a-Si$_3$N$_4$ surface at coverages of 4.3 nm⁻² for NH$_2$ and 4.3 nm⁻² for NH, etch step (*N)2SiF2 + HCl(g) → (*N)SiClF2 + *NH (HCl breaking the Si-N back bond; once the site has reacted with 1 HF), at the Si atom initially bonded to two F (1.59, 1.60 Å) and two N (1.71, 1.73 Å), 1.71 Å bond cleaved, 1.16 nm² surface cell by r2SCAN+rVV10 (remark: a proton is already shared or passed in the adsorbed state; one patch of a glass that a learned potential made; one site of one small amorphous model; the saddle covers only a later part of the step; the saddle may be that of another motion; the surface is metastable, as it has a lower form) → zero-point contribution to the activation barrier measured from the adsorbed reactant 0.00 eV
amorphous SiO$_2$ surface bearing 4.1 OH groups per nm², reaction O-H* + O-ZnCl* → (O)2Zn* + HCl (later ligand exchange; following O-H* + ZnCl2 → O-ZnCl* + HCl; the grafted Zn is bonded to one O and one OH of the surface), 1.45 nm² supercell by transition-state theory on ωB97M-V//r2SCAN+rVV10 (remark: r2SCAN+rVV10 missed its lab check on barriers; a lower path may exist; may be largely strain; one patch of a glass that a learned potential made; the products lie above the transition state; the saddle may be that of another motion) → log10 of the rate coefficient for crossing the barrier, in s⁻¹, at 100 °C -5.9, log10 of the rate coefficient for crossing the barrier, in s⁻¹, at 200 °C -1.8, log10 of the rate coefficient for crossing the barrier, in s⁻¹, at 300 °C 0.9, log10 of the rate coefficient for crossing the barrier, in s⁻¹, at 400 °C 2.8